DFT results

| compound | symmetry | case | functional | remark | result |
|---|---|---|---|---|---|
| Hf2ZrN4 | Cmcm | (130) surface, ending in N over Zr, from the bulk band edges | hybrid DFT (HSE06) | - | CBM depth below vacuum 3.71 eV |
| trigonal SrAlSiH | P3m1 | (11-20)-oriented surface, SrAlSiH-terminated, with SrAlSiH beneath | DFT (r2SCAN) | - | mean in-plane tensile surface stress 1.2 N/m |
| monoclinic Sr$_{3}$CuPtO$_{6}$ | C2/c | (001)-oriented surface, O-terminated, with SrCu beneath, from the bulk band edges | hybrid DFT (HSE06) | - | IP 4.81 eV |
| AuGaS2 | Cc | Ga on S's site, site 4a at 0.17 0.38 0.18, in the growth that favours it most | r2SCAN with HSE06 band edges | further charges may be stable | defect formation enthalpy with the Fermi energy at midgap 3.74 eV |
| orthorhombic Tb$_{3}$Ru$_{2}$Ge$_{3}$ | Cmcm | (001)-oriented surface, Tb-terminated, with Ru beneath | DFT (r2SCAN) | - | work function 3.02 eV |
| 1T-tantalum carbosulfide | P-3m1 | (0001)-oriented surface, S-terminated, with Ta beneath | r2SCAN+rVV10 | - | surface energy 0.21 J/m2 |
| alpha-zinc orthovanadate | - | (110)-oriented surface, O-terminated, with a half layer of O and ZnVO beneath, from the bulk band edges | hybrid DFT (HSE06) | - | IP 8.83 eV |
| CoGeTe | Pbca | F on Te's site, in the growth that favours it most | r2SCAN with HSE06 band edges | - | E$_{form}$ at the VBM (q = +1) 2.03 eV; E$_{form}$ at the VBM (q = 0) 2.25 eV; E$_{form}$ at the VBM (q = -1) 3.22 eV |